DFT results

[DFT-PBEsol] Cs2LiRhCl6 (P-3m1), S substituting for Cl (SCl), on 1 of 18 sublattice sites (remark: doubtful): theoretical widest gap near the Fermi level = 1.007 eV
[r2SCAN+rVV10] Fe2Co2Ge (R-3m), (0001) slab, 12.4 Å thick film: net moment = 1.74 μB per atom
[hybrid DFT (HSE06)] Ta6VFe (I4/mmm) (remark: doubtful: it includes the strain energy of another functional's geometry): energy of formation = 0.09 eV per atom
[hybrid DFT (HSE06)] Ru2CoNi2Al5 (P4mm), (110) slab, 8.3 Å thick film: density of states within about 0.2 eV of the Fermi level = 0.282 states/eV per atom